Calculated properties

BiCr3(BO3)4 (space group R32) / r2SCAN+U / Bi 6s orbital occupancy per atom: 1.9 / Bi 6s-band center vs. VBM (occupied states): -8.88 eV / Bi 6p orbital occupancy per atom: 1.2 / Bi 6p-band center vs. VBM (occupied states): -4.85 eV / Cr 3d orbital occupancy per atom: 4.0 / Cr 3d-band center vs. VBM (occupied states): -2.43 eV